Computed values

According to DD-PBE0 on HSE06 geometries, lutetium at the hafnium position (Lu_{Hf}) in m-HfO2 (charge +1, spin 1, about C1 symmetry, nucleus: O with 2 Hf at 2.10 to 2.27 Å and 1 Lu at 2.25 Å, 2.82 Å from the atom with the most spin) (remark: a lower, rearranged state exists) has an isotropic hyperfine parameter a for ¹⁷O of -23.2 MHz, an axial component of the ¹⁷O hyperfine tensor, (A∥ − A_iso)/2 of -56.3 MHz, a ¹⁷O C_Q of -13.3 MHz and a spin-up minus spin-down electron count in the atom's Voronoi cell of 0.779 electrons.
At the PBEsol (partly with r2SCAN force constants) + T-matrix and Boltzmann transport level, lithium at the indium position (Li_{In}) in bixbyite In2O3 (In site with C2 point symmetry, q = +1, N_unpaired = 1, no scattering by free carriers, 1×10²⁰ defects per cm³) (remark: the same calculation in r2SCAN missed its lab check on dopants that give free carriers; the defect's scattering is probably a little low; leaves out scattering by the defect's spin or reorientation) shows a lattice thermal conductivity κ_L at 300 K including only the force-constant perturbation of the defect of 8.39 W m-1 K-1.
According to PBEsol with a finer k-mesh on r2SCAN+rVV10 geometries, a ferroelectric o-phase (Pca21) Hf0.5Zr0.5O2 (001) layer between two grounded W (110) contacts (8 cation planes thick, ordered alloy, bcc W strained to fit the film, abrupt single-domain model, polarization counted from cubic fluorite, with Ta in place of all the outermost cations and 1/2 O added for each outermost cation at its top interface, polarized toward the top interface) (remark: the same calculation in HSE06 missed its lab check) has a Φ_n (P pointing toward the interface) of 1.09 eV.
At the DFT (PBEsol) level, an ordered alloy with iridium at a site fraction x = 1/16 on the copper sublattice of Cu (#225) (Cu15Ir (neutral, Im-3m), loaded in tension along [110] with the transverse and shear stresses relaxed) shows a tensile stress (true) at 1% extension of 1.54 GPa, a tensile stress (true) at 2.5% extension of 3.43 GPa, a tensile stress (true) at 5% extension of 5.32 GPa, a tensile stress (true) at 6.2% extension of 5.78 GPa, a tensile stress (true) at 7.5% extension of 5.89 GPa and a tensile stress (true) at 8.1% extension of 5.86 GPa.